{"compound": "Sc4CoNi2", "space_group": "R-3m", "method": "DFT-r2SCAN", "abs(CQ) for Ni [MHz]": 3.28, "highest ν_NQR(Ni) [MHz]": 1.65}
{"compound": "Cs2Rb2CdAs2", "space_group": "R-3m", "method": "r²SCAN+rVV10", "abs(CQ) for Rb [MHz]": 22.4, "highest ν_NQR(Rb) [MHz]": 11.2, "Cd-site Vzz [×10²¹ V/m²]": -30.1, "asymmetry parameter of the electric field gradient at Cd": 0.00, "As-site Vzz [×10²¹ V/m²]": 10.2, "asymmetry parameter of the electric field gradient at As": 0.00}
{"compound": "Sr2Pt3CuAl4", "space_group": "P-4m2", "method": "DFT-r2SCAN", "abs(CQ) for Cu [MHz]": 20.6, "highest ν_NQR(Cu) [MHz]": 10.3}
{"compound": "C5H11KO8S", "space_group": "P21", "method": "r²SCAN+rVV10", "abs(CQ) for S [MHz]": 4.82, "highest ν_NQR(S) [MHz]": 2.46}
{"compound": "SrHo2CuO5", "space_group": "Pnma", "method": "r²SCAN+U", "abs(CQ) for Cu [MHz]": 72.1, "highest ν_NQR(Cu) [MHz]": 36.0}
{"compound": "CuNiSeS", "space_group": "R3m", "method": "DFT-r2SCAN", "abs(CQ) for S [MHz]": 0.850, "highest ν_NQR(S) [MHz]": 0.489}
{"compound": "ordered ScSb0.5P0.5", "space_group": "P63/mmc", "method": "DFT-r2SCAN", "abs(CQ) for Sb [MHz]": 68.5, "highest ν_NQR(Sb) [MHz]": 20.6, "P-site Vzz [×10²¹ V/m²]": 0.07, "asymmetry parameter of the electric field gradient at P": 0.00}
{"compound": "C4H3BF2LiNO4", "space_group": "Pnma", "method": "r²SCAN+rVV10", "abs(CQ) for B [MHz]": 0.597, "highest ν_NQR(B) [MHz]": 0.305, "N-site Vzz [×10²¹ V/m²]": -6.85, "asymmetry parameter of the electric field gradient at N": 0.04, "abs(CQ) for N [MHz]": 3.39, "highest ν_NQR(N) [MHz]": 2.58}
{"compound": "PbTaSbO6", "space_group": "P-31c", "method": "DFT-r2SCAN", "abs(CQ) for O [MHz]": 3.74, "highest ν_NQR(O) [MHz]": 1.07}
{"compound": "Cs2PaI5Cl", "space_group": "I4mm", "method": "r²SCAN+rVV10", "abs(CQ) for Cl [MHz]": 1.81, "highest ν_NQR(Cl) [MHz]": 0.903}
{"compound": "Zr6NiAl2", "space_group": "P-62m", "method": "DFT-r2SCAN", "abs(CQ) for Al [MHz]": 10.7, "highest ν_NQR(Al) [MHz]": 3.21}
{"compound": "Ca2InBi6", "space_group": "C2/m", "method": "r²SCAN+rVV10", "abs(CQ) for In [MHz]": 97.3, "highest ν_NQR(In) [MHz]": 15.5}
{"compound": "FrAg2AuS2", "space_group": "C2/m", "method": "r²SCAN+rVV10", "abs(CQ) for S [MHz]": 6.91, "highest ν_NQR(S) [MHz]": 3.87}
{"compound": "Hf2MnPd9", "space_group": "P4/mmm", "method": "DFT-r2SCAN", "abs(CQ) for Mn [MHz]": 3.86, "highest ν_NQR(Mn) [MHz]": 1.16}
{"compound": "LaAlGe", "space_group": "P63/mmc", "method": "DFT-r2SCAN", "abs(CQ) for Ge [MHz]": 13.0, "highest ν_NQR(Ge) [MHz]": 2.17}
{"compound": "ThRu4B4", "space_group": "I41/acd", "method": "DFT-r2SCAN", "abs(CQ) for Ru [MHz]": 56.5, "highest ν_NQR(Ru) [MHz]": 15.4, "B-site Vzz [×10²¹ V/m²]": 0.41, "asymmetry parameter of the electric field gradient at B": 0.59, "abs(CQ) for B [MHz]": 0.403, "highest ν_NQR(B) [MHz]": 0.213}